the reaction SiHOC(CH3)(CHC(CH3)(O))* → acac* + SiH* on Mo(110), acac: acetylacetonate by optB88-vdW//rev-vdW-DF2 (remark: the same calculation in rev-vdW-DF2 missed its lab check) -> forward activation barrier from the adsorbed reactant 0.02 eV
CH3CHC(O)CHCCHC* dissociation to CH2CHC(O)CHCCHC* + H* at the (0001) surface of ruthenium by r2SCAN+rVV10//rev-vdW-DF2 (remark: the same calculation in rev-vdW-DF2 missed its lab check) -> forward activation barrier from the adsorbed reactant 0.30 eV
C2H4* dissociation to 2 CH2* on the Si termination of CoSi2(111) by optB88-vdW//rev-vdW-DF2 (remark: the same calculation in rev-vdW-DF2 missed its lab check; the barrier may be too low, as DFT didn't follow the whole path) -> forward activation barrier from the adsorbed reactant 0.66 eV, E_TS − E(gas-phase reactant) 0.03 eV
surface reaction Ir(CH2CHCH2)(CO)3_ads → Ir(CH2CHCH2)(CO)2_ads + CO_ads over Ir(111) by rev-vdW-DF2 (remark: this method missed its lab check; a bond is so stretched that an adsorbate may be little more than its pieces; a ligand is bound by another atom than usual; it probably has a faster way to split) -> forward activation barrier from the adsorbed reactant 0.07 eV